LaAg<sub>4</sub>Ga<sub>2</sub> in I4/mmm | PET-OMat-S (machine-learned potential) | compression modulus 65 GPa